Computed values

## Ti₅Si₃ (space group P6₃/mcm), V_Ti–Br complex, the lowest of the inequivalent Ti sites, Br next to 5 Ti and 3 Si
PBEsol on rescaled r²SCAN geometries results
remark: not checked against measurements; includes the vacancy's move to another kind of site
interstitial Br–vacancy binding energy without zero-point correction (positive = attractive): 0.33 eV
Br–vacancy binding energy (relative to interstitial Br, positive for attraction, with r2SCAN ZPE correction): 0.33 eV